Calculated properties

SnMoSe4, Te substituting for Se (next to 2 Mo and 1 Sn) in a sheet, 1 in 24 by DFT (PBEsol) -> energy of substitution 0.46 eV
tetragonal Ta5VSn2 (space group P-4m2), In-for-Sn substitution, 1/8 substitution by DFT (r2SCAN) -> unit cell dimension a 5.265 Å, unit cell dimension c 5.205 Å, average distance from the dopant site to its 12 nearest neighbors 2.943 Å, atomic volume change ΔΩ/Ω_0 0.068 %